Computed values

## kappa-aluminum(III) oxide
HSE results
net spin moment: 0.00 μ_B/atom

## double perovskite strontium yttrium niobate
r2SCAN+rVV10 results
net spin moment: 0.00 μ_B/atom